First-principles data

- initially bare bixbyite In2O3(111), after replacing 5.1 O per nm² by 2 Cl each, 1.78 nm² cell: r2SCAN+rVV10 (remark: a rebuilt layer, which a real surface needn't reach; from a provisional projection) bond-averaged Cl-In ICOHP for added Cl atoms with In coordination number 3 -2.59 eV, average covalent bond order ICOBI between Cl and In for newly added Cl bonded to 3 In 0.35
- Langmuir–Hinshelwood reaction of TaI₂* with H* yielding TaI* and HI* on N-terminated epsilon-TaN(101̄1): RPBE//rev-vdW-DF2 (remark: this method puts whole depositions too far uphill) reaction energy with each species adsorbed separately 1.98 eV
- bare Cu(111), tricarbonyl(trimethylenemethane)ruthenium adsorbed on a full inhibitor layer of methanesulfonic acid (bound by MeSO3H → CH3SO3* + ½ H2; 5.4 per nm²), less one molecule per cell,, 1.48 nm² cell, gas at 10 Pa: transition-state theory on rev-vdW-DF2//r2SCAN+rVV10 (remark: not checked against measurements; the reference layer relaxed to a lower form; with estimated vibrations) base-10 logarithm of the equilibrium fractional coverage of the intact adsorbate at 250 °C, without reactions -10.2
- amorphous indium gallium zinc oxide with an atomic ratio of In:Ga:Zn = 3:1:1, O atom (bonded to 3 In and 1 Zn; 2.93 Å from the defect) at an O vacancy holding two H (charge 0; as two H on metals; the missing O was bonded to 3 In and 1 Ga; nearest metals Ga at 1.8 Å, In at 2.3 Å, In at 2.7 Å, In at 2.7 Å and In at 3.4 Å): LAK on r2SCAN geometries (remark: such values missed their lab check; a learned potential made the glass) NQCC C_Q for ¹⁷O 1.74 MHz
- interstitial F in amorphous In-Ga oxide (In:Ga = 1:5), at a site where it rests at charge -1 as a fluoride ion, with F bonded to Ga at 1.95 Å, In at 2.28 Å, Fermi level at the conduction band minimum, against ½F2: r2SCAN (remark: a learned potential made the glass; not checked against measurements; one site in one model) formation energy of the defect in the -1 charge state -3.63 eV
- GaP (gallium monophosphide), P monovacancy (V_P), in the q = +1 charge state: r2SCAN (remark: such values missed their lab check, which had only other elements) initial-state P 2p core-level binding energy shift relative to the pristine crystal, averaged over 2 atoms at 3.9 Å from the defect center (lower value of 2 inequivalent site types at that distance) 0.41 eV, mean P 2p BE shift vs. defect-free bulk in the initial-state approximation (3 atoms 3.9 Å from the defect centre, higher-valued of 2 groups at this distance) 0.45 eV
- beta-trisilicon tetranitride, P–O complex (P_Si–Oᵢ), charge -1, Cs symmetry, local vibrational mode: the highest of 2 found about its light atoms, mainly a stretch of P-O: PBEsol at r2SCAN's lattice (remark: may lie within the host's longitudinal optical band) harmonic frequency 1138 cm⁻¹
- W(110) surface carrying 14.2 adsorbed hydrogen atoms per nm², with no termination before adsorption, reaction H(g) → H(surface), simulation cell with a 0.85 nm² cross-section parallel to the surface: r2SCAN+rVV10 (remark: this method missed its lab check) average reaction energy from zero to this coverage -3.16 eV
- Mo(110) clean surface, reaction OMe* → H2C=O* + H* (ligand's decomposition on a metal; following MeOH → OMe* + H), cell cross-section 1.12 nm² parallel to the surface: rev-vdW-DF2//r2SCAN+rVV10 (remark: not checked against measurements) Δ_rE 0.20 eV, energy of reaction to the product, lowest-energy site found -0.25 eV
- B-ditantalum pentoxide (No. 15), Na-for-Ta substitution (Na_Ta): HSE06 (remark: this charge state isn't settled) nearest-neighbor Na-O distance (charge state +4) 2.16 Å, off-center distance of the Na dopant, charge state +4 0.85 Å, nearest-neighbor Na-O distance (charge state +2) 2.03 Å, off-center distance of the Na dopant, charge state +2 0.40 Å, nearest-neighbor Na-O distance (charge state 0) 2.15 Å, off-center distance of the Na dopant, charge state 0 0.16 Å
- Al on Hf's site in a stack of amorphous HfO2 between TiN(001) electrodes with 5.2 more O per nm², 3.1 Å from the electrode's outer plane at interface 1, in the amorphous HfO2, at a site bonded to 1 N + 7 O, 8.6×10¹³ per cm²: r2SCAN (remark: one site in one model; the defect moves or rebonds away from this site; includes a wider rearrangement of the stack; only its sign was checked against measurements) electron barrier shift (positive for an increase in effective work function) 0.08 eV
- 12-formula-unit anatase TiO₂ cell containing 4 Al_Ti and 2 oxygen vacancies (V_O), space group C2/c, lowest-energy configuration sampled, fully relaxed at zero pressure, a ≤ b in the parent anatase frame, single domain, strain held fixed, 0 K: LDA (remark: the same calculation in r2SCAN+rVV10 missed its lab check) dielectric constant along b between fields of ±1 MV/cm 16.6, induced polarization ΔP along b at E = 1 MV/cm 1.39 μC/cm², energy storage density at 1 MV/cm along b 0.69 J/cm³
- fragmentation of Ru(0001)-bound BHOC(CF₃)(CHC(CF₃)(O)) into BH and hexafluoroacetylacetonate (hfac) adsorbates, hfac: hexafluoroacetylacetonate: rev-vdW-DF2 d_TS(B-O), breaking bond 2.05 Å, transition-state imaginary-mode wavenumber with immobile slab atoms, sign dropped 56 cm⁻¹, q_ads(TS), net Bader charge -1.30 e, zero-point vibrational energy correction to the forward reaction barrier -0.05 eV
- the aqueous equilibrium [Hf(OH)2(H2O)6]²⁺ + C5H8O2 ⇌ [Hf(C5H7O2)(OH)(H2O)4]²⁺ + 3 H2O, ligand, in any protonation state: acetylacetonate: PBE0-D3(BJ)/SMD//B3LYP-D4 with 12 explicit outer waters (remark: not checked against measurements, and ωB97M-V/SMD's mean absolute error on binding constants is 1.8 log units) decimal logarithm of the equilibrium constant K at 25 °C 12.5
- polar o-phase of ZrO₂ (Pca2₁), (101)-oriented film, -2% biaxial strain: r2SCAN+rVV10 volume/cation 33.14 Å^3, average polar anion displacement relative to the fluorite structure 0.306 Å, average biaxial film stress σ_f (compressive negative) -8.1 GPa
- single Cs adatom on a free-standing pristine 1T-ZrS₂ monolayer: HSE06+rVV10 on r2SCAN+rVV10 geometries (remark: not checked against measurements; may not be converged) penetration barrier through the sheet from the landing site 7.81 eV
- amorphous indium gallium zinc oxide with an atomic ratio of In:Ga:Zn = 3:1:2, O atom (neighbours Zn at 1.94 Å (which has 4 O), In at 2.08 Å (5 O), In at 2.13 Å (5 O); 2.63 Å from the defect) at an O vacancy holding two H (charge 0; as two H on metals; the missing O was bonded to 4 In; nearest metals In at 1.9 Å, In at 2.2 Å, In at 2.4 Å, In at 2.4 Å and Ga at 3.4 Å): r2SCAN ΔSCF (remark: not checked against measurements; a learned potential made the glass) O 1s core-level binding energy shift relative to the O average in the defect-free film -0.64 eV
- the gas-phase dissociative ionization e⁻ + EtCOOH → C2H5 + HOCO⁺ + 2 e⁻, parent molecule: propionic acid: ωB97M-V//ωB97X-D3(BJ) thermochemical threshold at 0 K 12.00 eV
- a-InGaZnO₄ obtained at a quenching rate of 3 K ps⁻¹, Zn atom (bonded to 4 O at 1.89 to 2.06 Å) (the lower in coupling of 2 such), sample 4, generated by quenching, no defect introduced: HSE06 on r2SCAN geometries (remark: such values missed their lab check; a learned potential made the glass) nuclear quadrupole coupling constant C_Q of ⁶⁷Zn -22.5 MHz
- Al1 Pt1 (No. 198), free-standing (100) slab, 0.24 nm thick,, 2-atomic-layer slab, Al/Pt termination on both sides, each cut 0.92 Å above the adjacent Al/Pt layer: r2SCAN g(E_F), electronic density of states per atom at the Fermi level 0.429 states/(eV atom)
- polar orthorhombic (Pca21) Hf₀.₂₅Zr₀.₇₅O₂ with Y on 12.5% of the cation sites and compensating vacancies on 3.12% of the O sites, 0 GPa, Zr₂₁Hf₇Y₄O₆₂ quasirandom supercell, single configuration: PBEsol (remark: a more distorted form of the stress-free polar phase is lower) mean static dielectric constant at fixed strain 26.5, long-axis (a) static dielectric constant, strain-clamped 22.8, static relative permittivity ε_r along the b axis at constant strain 26.0, clamped static relative permittivity along the polar axis c 30.6
- gas-phase reaction Zr(vinyl)(OMe)3 → ZrH(OMe)3 + C2H2: CCSD(T)//PBE0-D3(BJ) (remark: not checked against measurements) enthalpy of activation, ΔH‡, at T = 298 K for one step 192.0 kJ mol⁻¹
- bilayer-stepped 4H-SiC(0001), otherwise H-saturated, reaction SiCl3CH3(g) → SiCl2CH3* + Cl* (dissociative adsorption; SiCl2CH3 goes to the C atom and Cl to the Si atom) at an atom of a step's edge and a top atom bonded to it (bare C and bare Si), cell cross-section 2.62 nm² parallel to the surface: transition-state theory on HSE06-D3(BJ)//r2SCAN+rVV10 (remark: r2SCAN+rVV10 missed its lab check on barriers) common logarithm of the barrier-crossing frequency per free site, in s⁻¹, from the gas at 1 Torr and 1100 °C 2.3, common logarithm of the barrier-crossing frequency per free site, in s⁻¹, from the gas at 1 Torr and 1350 °C 2.1, common logarithm of the barrier-crossing frequency per free site, in s⁻¹, from the gas at 1 Torr and 1600 °C 2.0, base-10 logarithm of the rate constant (s⁻¹) at 1100 °C, with the adsorbed state as the initial state 10.8, base-10 logarithm of the rate constant (s⁻¹) at 1350 °C, with the adsorbed state as the initial state 10.9, base-10 logarithm of the rate constant (s⁻¹) at 1600 °C, with the adsorbed state as the initial state 11.1
- the gas-phase dissociative electron attachment e⁻ + CoHF → CoF⁻ + H: ωB97M-V//ωB97X-D3(BJ) (remark: not checked against measurements) thermochemical threshold at 0 K 1.46 eV